Calculations on SrMgZnSn2 (P4/nmm) (pair: Mg Zn) with PET-MAD scaled to r2SCAN, in a cluster expansion on structures that the potential relaxed and DFT didn't (remark: or higher) yield a temperature of complete disorder from a cluster expansion fitted to a machine-learned potential and scaled to DFT of 4000 K.